Calculated properties

1. strontium lanthanum tin oxide SrLa$_2$SnO$_6$ in P2$_1$/c: DFT (PBE) (remark: doubtful) directional harmonic mean hole mass ⟨1/m$_h$*⟩⁻¹ 1.797 mₑ
2. ordered Hf$_{0.75}$Zr$_{0.25}$O$_2$ in P1, (001) biaxial strain, ε = +1.5%: DFT (PBE) calculated smallest direct gap 4.229 eV
3. ScYAlN3 in P3m1: DFT (PBE) elastic constant C$_{13}$ 87.01 GPa, elastic constant C$_{33}$ 410.9 GPa, elastic constant C$_{44}$ 113.0 GPa, Hill-averaged Poisson ratio 0.258, polycrystalline longitudinal sound velocity 8.315 km s⁻¹, v$_t$ (polycrystal) 4.748 km s⁻¹
4. Fe-Co-Pt compound FeCo$_6$Pt$_7$ in P4/mmm, (001) biaxial strain, ε = -1.5%: r2SCAN meta-GGA magnetic moment per atom 1.27 μB per atom